{"compound": "V₂Au intermetallic", "space_group": "C2/m", "system": "-0.5% biaxial strain parallel to (100)", "method": "HSE", "calculated VBM–CBM gap [eV]": 0.0}
{"compound": "Ta2TiVC3", "space_group": "Cm", "method": "LAK", "average DOS within approximately ±0.2 eV of the Fermi level [states/eV per atom]": 0.418}
{"compound": "Rb2SrCdAs2", "space_group": "P-4m2", "method": "HSE", "formation energy [eV per atom]": -0.7}
{"compound": "cesium uranium iodide Cs₂UI₆", "space_group": "Fm3̄m", "method": "MS-B86bl", "maximum atom-resolved spin moment [μB]": 2.218}